Sc<sub>3</sub>Ru (Cmcm), Mössbauer signal from 99Ru nuclei by r2SCAN meta-GGA → isomer shift against Ru metal (Ru) 0.29 mm/s, quadrupole coupling (Ru) 0.32 mm/s, field gradient Vzz (Ru) 4.14 ×10²¹ V/m², field gradient's asymmetry (Ru) 0.41
Ca<sub>2</sub>RuOsO<sub>6</sub> (P2<sub>1</sub>/m), Mössbauer signal from 99Ru nuclei by r2SCAN meta-GGA → isomer shift against Ru metal (Ru) -0.51 mm/s, quadrupole coupling (Ru) 0.24 mm/s, field gradient Vzz (Ru) 3.04 ×10²¹ V/m², field gradient's asymmetry (Ru) 0.33
Hf6RuAs2 (P-62m), 99Ru Mössbauer spectrum by r2SCAN meta-GGA → isomer shift against Ru metal (Ru) 0.30 mm/s, quadrupole coupling (Ru) 1.41 mm/s, field gradient Vzz (Ru) 18.2 ×10²¹ V/m², field gradient's asymmetry (Ru) 0.00
YZr<sub>2</sub>Ru (Immm), Mössbauer signal from 99Ru nuclei by r2SCAN meta-GGA → isomer shift against Ru metal (Ru) 0.08 mm/s, quadrupole coupling (Ru) 0.47 mm/s, field gradient Vzz (Ru) 6.03 ×10²¹ V/m², field gradient's asymmetry (Ru) 0.83
PbRu(PO4)2 (C2/m), 99Ru Mössbauer spectrum by r2SCAN meta-GGA → isomer shift against Ru metal (Ru) -0.31 mm/s, quadrupole coupling (Ru) -1.49 mm/s, field gradient Vzz (Ru) -19.3 ×10²¹ V/m², field gradient's asymmetry (Ru) 0.56
TaRuRhZn (F-43m), Mössbauer signal from 99Ru nuclei by r2SCAN meta-GGA → isomer shift against Ru metal (Ru) -0.33 mm/s, quadrupole coupling (Ru) 0.00 mm/s
Zr<sub>2</sub>RuCu (P4/mmm), Mössbauer signal from 99Ru nuclei by r2SCAN meta-GGA → isomer shift against Ru metal (Ru) 0.15 mm/s, quadrupole coupling (Ru) -0.09 mm/s, field gradient Vzz (Ru) -1.16 ×10²¹ V/m², field gradient's asymmetry (Ru) 0.00
Rb2KRuO4 (C2), 99Ru Mössbauer spectrum by r2SCAN meta-GGA → isomer shift against Ru metal (Ru) 0.23 mm/s, quadrupole coupling (Ru) 0.15 mm/s, field gradient Vzz (Ru) 1.99 ×10²¹ V/m², field gradient's asymmetry (Ru) 0.94
Sc<sub>2</sub>Ru<sub>3</sub>Al (P6<sub>3</sub>/mmc), Mössbauer signal from 99Ru nuclei by r2SCAN meta-GGA → isomer shift against Ru metal (Ru) 0.08 mm/s, quadrupole coupling (Ru) -0.51 mm/s, field gradient Vzz (Ru) -6.59 ×10²¹ V/m², field gradient's asymmetry (Ru) 0.78
NbMnRu<sub>2</sub> (P4/mmm), Mössbauer signal from 99Ru nuclei by r2SCAN meta-GGA → isomer shift against Ru metal (Ru) -0.10 mm/s, quadrupole coupling (Ru) -0.41 mm/s, field gradient Vzz (Ru) -5.32 ×10²¹ V/m², field gradient's asymmetry (Ru) 0.08
CaMnRuAs2 (I-4m2), 99Ru Mössbauer spectrum by r2SCAN meta-GGA → isomer shift against Ru metal (Ru) -0.51 mm/s, quadrupole coupling (Ru) 0.29 mm/s, field gradient Vzz (Ru) 3.72 ×10²¹ V/m², field gradient's asymmetry (Ru) 0.01
Fe<sub>2</sub>RuBr<sub>8</sub> (C2/m), Mössbauer signal from 99Ru nuclei by r2SCAN+rVV10 → isomer shift against Ru metal (Ru) -0.83 mm/s, quadrupole coupling (Ru) -0.46 mm/s, field gradient Vzz (Ru) -5.98 ×10²¹ V/m², field gradient's asymmetry (Ru) 0.46
SrNiRuGa<sub>2</sub> (I-4m2), Mössbauer signal from 99Ru nuclei by r2SCAN meta-GGA → isomer shift against Ru metal (Ru) -0.37 mm/s, quadrupole coupling (Ru) 0.40 mm/s, field gradient Vzz (Ru) 5.21 ×10²¹ V/m², field gradient's asymmetry (Ru) 0.00
Zr<sub>6</sub>RuCu<sub>5</sub> (Cmmm), Mössbauer signal from 99Ru nuclei by r2SCAN meta-GGA → isomer shift against Ru metal (Ru) 0.25 mm/s, quadrupole coupling (Ru) -0.04 mm/s, field gradient Vzz (Ru) -0.55 ×10²¹ V/m², field gradient's asymmetry (Ru) 0.23
Cd<sub>2</sub>Ru<sub>2</sub>O<sub>7</sub> (Fd-3m), Mössbauer signal from 99Ru nuclei by r2SCAN meta-GGA → isomer shift against Ru metal (Ru) 0.06 mm/s, quadrupole coupling (Ru) 0.12 mm/s, field gradient Vzz (Ru) 1.49 ×10²¹ V/m², field gradient's asymmetry (Ru) 0.77
Sc4RuZnGa2 (R-3m), 99Ru Mössbauer spectrum by r2SCAN meta-GGA → isomer shift against Ru metal (Ru) 0.01 mm/s, quadrupole coupling (Ru) 0.13 mm/s, field gradient Vzz (Ru) 1.71 ×10²¹ V/m², field gradient's asymmetry (Ru) 0.00
La<sub>4</sub>RuPd<sub>3</sub> (Pmm2), Mössbauer signal from 99Ru nuclei by r2SCAN meta-GGA → isomer shift against Ru metal (Ru) -0.10 mm/s, quadrupole coupling (Ru) 0.51 mm/s, field gradient Vzz (Ru) 6.59 ×10²¹ V/m², field gradient's asymmetry (Ru) 0.93
Ta<sub>5</sub>Ru (C2/m), Mössbauer signal from 99Ru nuclei by r2SCAN meta-GGA → isomer shift against Ru metal (Ru) -0.01 mm/s, quadrupole coupling (Ru) 0.60 mm/s, field gradient Vzz (Ru) 7.78 ×10²¹ V/m², field gradient's asymmetry (Ru) 0.49
W<sub>2</sub>Ru<sub>6</sub>B (Fm-3m), Mössbauer signal from 99Ru nuclei by r2SCAN meta-GGA → isomer shift against Ru metal (Ru) -0.03 mm/s, quadrupole coupling (Ru) -0.35 mm/s, field gradient Vzz (Ru) -4.50 ×10²¹ V/m², field gradient's asymmetry (Ru) 0.00
Ca<sub>4</sub>RuGa (C2/c), Mössbauer signal from 99Ru nuclei by r2SCAN meta-GGA → isomer shift against Ru metal (Ru) 0.12 mm/s, quadrupole coupling (Ru) 0.38 mm/s, field gradient Vzz (Ru) 4.95 ×10²¹ V/m², field gradient's asymmetry (Ru) 0.45
Zr<sub>2</sub>CoRu (P4/mmm), Mössbauer signal from 99Ru nuclei by r2SCAN meta-GGA → isomer shift against Ru metal (Ru) 0.13 mm/s, quadrupole coupling (Ru) -0.03 mm/s, field gradient Vzz (Ru) -0.38 ×10²¹ V/m², field gradient's asymmetry (Ru) 0.00
Sr4TiRuO8 (Cmmm), 99Ru Mössbauer spectrum by r2SCAN meta-GGA → isomer shift against Ru metal (Ru) -0.21 mm/s, quadrupole coupling (Ru) 1.16 mm/s, field gradient Vzz (Ru) 15.0 ×10²¹ V/m², field gradient's asymmetry (Ru) 0.00
Sr<sub>2</sub>CeYCu<sub>2</sub>RuO<sub>10</sub> (I4mm), Mössbauer signal from 99Ru nuclei by r2SCAN meta-GGA → isomer shift against Ru metal (Ru) 0.02 mm/s, quadrupole coupling (Ru) -0.91 mm/s, field gradient Vzz (Ru) -11.7 ×10²¹ V/m², field gradient's asymmetry (Ru) 0.00
Zr<sub>2</sub>RuRh (P4/mmm), Mössbauer signal from 99Ru nuclei by r2SCAN meta-GGA → isomer shift against Ru metal (Ru) -0.05 mm/s, quadrupole coupling (Ru) 0.07 mm/s, field gradient Vzz (Ru) 0.91 ×10²¹ V/m², field gradient's asymmetry (Ru) 0.00
MnNiRuZn (P4mm), Mössbauer signal from 99Ru nuclei by r2SCAN meta-GGA → isomer shift against Ru metal (Ru) -0.25 mm/s, quadrupole coupling (Ru) -0.19 mm/s, field gradient Vzz (Ru) -2.39 ×10²¹ V/m², field gradient's asymmetry (Ru) 0.00
Sc4HfRu (P4/mmm), 99Ru Mössbauer spectrum by r2SCAN meta-GGA → isomer shift against Ru metal (Ru) -0.02 mm/s, quadrupole coupling (Ru) 0.42 mm/s, field gradient Vzz (Ru) 5.40 ×10²¹ V/m², field gradient's asymmetry (Ru) 0.00
CaRu<sub>2</sub>Al<sub>2</sub>B (P4/mmm), Mössbauer signal from 99Ru nuclei by r2SCAN meta-GGA → isomer shift against Ru metal (Ru) -0.26 mm/s, quadrupole coupling (Ru) 0.69 mm/s, field gradient Vzz (Ru) 8.93 ×10²¹ V/m², field gradient's asymmetry (Ru) 0.47
ZrRuPdIn (F-43m), Mössbauer signal from 99Ru nuclei by r2SCAN meta-GGA → isomer shift against Ru metal (Ru) -0.36 mm/s, quadrupole coupling (Ru) 0.00 mm/s
Nb<sub>3</sub>Ru<sub>3</sub>Ge<sub>2</sub>Si (P31m), Mössbauer signal from 99Ru nuclei by r2SCAN meta-GGA → isomer shift against Ru metal (Ru) -0.25 mm/s, quadrupole coupling (Ru) -0.21 mm/s, field gradient Vzz (Ru) -2.77 ×10²¹ V/m², field gradient's asymmetry (Ru) 0.19
Sr<sub>2</sub>FeRuO<sub>6</sub> (Fm-3m), Mössbauer signal from 99Ru nuclei by r2SCAN meta-GGA → isomer shift against Ru metal (Ru) 0.06 mm/s, quadrupole coupling (Ru) -0.01 mm/s, field gradient Vzz (Ru) -0.174 ×10²¹ V/m², field gradient's asymmetry (Ru) 0.00
Y<sub>6</sub>NiRu (Pmc2<sub>1</sub>), Mössbauer signal from 99Ru nuclei by r2SCAN meta-GGA → isomer shift against Ru metal (Ru) 0.26 mm/s, quadrupole coupling (Ru) 0.50 mm/s, field gradient Vzz (Ru) 6.44 ×10²¹ V/m², field gradient's asymmetry (Ru) 0.61
CoRuIr<sub>2</sub>O<sub>8</sub> (Cmmm), Mössbauer signal from 99Ru nuclei by r2SCAN meta-GGA → isomer shift against Ru metal (Ru) -0.17 mm/s, quadrupole coupling (Ru) 0.89 mm/s, field gradient Vzz (Ru) 11.5 ×10²¹ V/m², field gradient's asymmetry (Ru) 0.44